rev-vdW-DF2 run on ordered MoSe0.5Te1.5 [P-6m2, No. 187], (0001) in-plane biaxial strain of -2% (remark: doubtful: the gap is so narrow that the bands may be inverted) finished: electron effective mass = 0.59 electron masses
SCAN run on La2ScAlO6 [R-3, No. 148], (0001) in-plane biaxial strain of +1.6% (remark: doubtful) finished: electron effective mass = 2.24 electron masses
DFT-PBEsol run on SrAl2TiO6 [P4/mmm, No. 123] finished: electron effective mass = 0.88 electron masses
AM05 run on BiAlO3 [R3m, No. 160], uniaxial strain ε = +0.75% along [11-20] finished: electron effective mass = 0.31 electron masses
DFT-r2SCAN run on BiCuSeO [P4/nmm, No. 129], (110) in-plane biaxial strain of -1% finished: electron effective mass = 0.20 electron masses
DFT-r2SCAN run on PbSc2TiO6 [R32] finished: electron effective mass = 1.81 electron masses
DFT (LDA) run on ZrCl4 [P2/c, No. 13], uniaxial strain ε = -3% along [010] (remark: doubtful) finished: electron effective mass = 3.11 electron masses
DFT-PBE run on InGa3Al2P6 [Cm, No. 8] finished: electron effective mass = 0.13 electron masses
DFT-PBE run on YSc2In2N5 [Cmcm, No. 63] finished: electron effective mass = 0.27 electron masses
DFT-r2SCAN run on ordered InP0.5As0.5 [P-4m2, No. 115] finished: electron effective mass = 0.04 electron masses
PW91 run on HfZrS3O [Immm, No. 71], Imm2 atomic arrangement with 57% mixed pairs (remark: doubtful) finished: electron effective mass = 0.32 electron masses
revTPSS run on TlReS4 [I4_1/amd, No. 141], 3 GPa finished: electron effective mass = 0.58 electron masses
DFT-PBEsol run on In3GaAl2N6 [P3m1, No. 156] (remark: doubtful: the gap is so narrow that the bands may be inverted) finished: electron effective mass = 0.09 electron masses
DFT-PBE run on NaLuTi2O6 [Amm2], at 5 GPa (remark: doubtful: the k-points may have missed a band edge, or a crossing of bands) finished: electron effective mass = 1.57 electron masses
PBE+D3 run on Al2PAs [P3m1], -3% biaxial strain in the (11-20) plane finished: electron effective mass = 0.34 electron masses
mBJ run on Al2BN3 [P3m1], at 4 GPa finished: electron effective mass = 0.40 electron masses
DFT-PBE run on ordered AlP0.5Sb0.5 [R3m, No. 160], uniaxial strain ε = -2% along [0001] finished: electron effective mass = 0.16 electron masses
DFT-r2SCAN run on InGa3AlSb5 [Imm2] (remark: doubtful: the gap is so narrow that the bands may be inverted) finished: electron effective mass = 0.02 electron masses
LAK run on Mg3CdZn2O6 [Cm, No. 8], (001) in-plane biaxial strain of -2% finished: electron effective mass = 0.30 electron masses
rSCAN run on lonsdaleite (C), 8 GPa finished: electron effective mass = 0.37 electron masses; vs experiment: C (diamond, Fd-3m) at ambient pressure: electron mass = 0.386 m_e (single crystal, conductivity, time-resolved cyclotron resonance)
PBE+D3(BJ) run on W2Mo2S5Se3 [Pm] finished: electron effective mass = 0.63 electron masses
DFT-r2SCAN run on Rb2AgTaS4 [Fddd, No. 70] (remark: doubtful) finished: electron effective mass = 1.80 electron masses
DFT-r2SCAN run on Na4LiF5 [I4/mmm] finished: electron effective mass = 0.63 electron masses
GLLB-SC run on ordered Sn0.5Ge0.5N [Ima2, No. 46], (001) in-plane biaxial strain of -1.5% finished: electron effective mass = 0.28 electron masses